Simulation summary

Compound	Symmetry	System	Theory	Remark	Energy of formation [eV per atom]
monoclinic La<sub>2</sub>NbO<sub>8</sub>Ta	P2, monoclinic	-	r2SCAN	-	-3.52
hexagonal MoReSe<sub>4</sub>	P-6m2, hexagonal	-	vdW-DF-cx	doubtful: it includes the strain energy of another functional's geometry	-0.33
Ga2PAs	P3m1	P3m1 order with 17% unlike pairs	PBEsol	-	-0.35
orthorhombic Cu<sub>6</sub>Sn<sub>6</sub>V	Cmmm, orthorhombic	-	PBE	-	0.13
monoclinic PdSiW	Cm, monoclinic	-	PBEsol	-	-0.16
Hf3ZrO8	P-4m2	-	r2SCAN	-	-3.85
orthorhombic Cu<sub>3</sub>Ni<sub>3</sub>Sn<sub>2</sub>	Pmm2, orthorhombic	-	LDA	doubtful: it includes the strain energy of another functional's geometry	-0.12
tetragonal GeO<sub>8</sub>SiSn<sub>2</sub>	I-4, tetragonal	-	PBE	-	-1.75
CdBe4Se5	I-4m2	-	r2SCAN	doubtful: it includes the strain energy of another functional's geometry	-0.85
tetragonal O<sub>6</sub>PbSrTi<sub>2</sub>	I4mm, tetragonal	-	MACE-MPA-0 (machine-learned potential)	-	-2.88
trigonal BeCdSeTe	P3m1, trigonal	-	PBE	-	-0.35
tetragonal Ba<sub>2</sub>O<sub>6</sub>PbSn	P4/mmm, tetragonal	-	PBE	-	-1.91
rhombohedral AlB<sub>4</sub>Sb<sub>5</sub>	R3m, rhombohedral	-	PBE	doubtful: it includes the strain energy of another functional's geometry	0.41
tetragonal In<sub>2</sub>N<sub>5</sub>Sc<sub>2</sub>Y	I4mm, tetragonal	-	vdW-DF-C09	-	-1.42
Al3B3N4P2	Cm	-	vdW-DF-C09	-	-0.64
orthorhombic C<sub>3</sub>GePb<sub>4</sub>	Amm2, orthorhombic	-	PBEsol	-	1.29